Simulation summary

| crystal | space group | theory | computed band gap [eV] |
|---|---|---|---|
| trigonal Cs3Cl2Br | No. 164 | PBE0@PBE | 6.7 |